Simulation summary

AlScYLaO6 (space group No. 2) by r²SCAN → magnetization M 0.00 μB/atom